Calculated properties

EuAlH5 (P2_12_12_1, No. 19) / r2SCAN meta-GGA / electron band mass 0.65 mₑ
Y2Zn16Ga (R3m, No. 160) / r2SCAN meta-GGA / average volume of yttrium atoms by Bader partitioning 16.4 Å3 / average volume of zinc atoms by Bader partitioning 15.3 Å3 / average volume of gallium atoms by Bader partitioning 17.7 Å3
LiBiO2 (P4/nmm, No. 129) / r²SCAN+rVV10 / mean net atomic charge of Li from Bader analysis 0.89 e / mean net atomic charge of Bi from Bader analysis 1.78 e / mean net atomic charge of O from Bader analysis -1.33 e
orthorhombic perovskite BaPuO3 / r²SCAN+U / per-atom electron population of the occupied Ba(5p) states 5.9 / centre of gravity of the occupied Ba 5p states with respect to the top of the valence band -12.09 eV / per-atom electron population of the occupied Pu(6d) states 1.5 / centre of gravity of the occupied Pu 6d states with respect to the top of the valence band -3.63 eV / per-atom electron population of the occupied Pu(5f) states 4.8 / centre of gravity of the occupied Pu 5f states with respect to the top of the valence band -1.54 eV